DFT results

crystal, space group, method, atomic volume [A^3/atom]
GeSSe, P-3m1, LDA, 20.1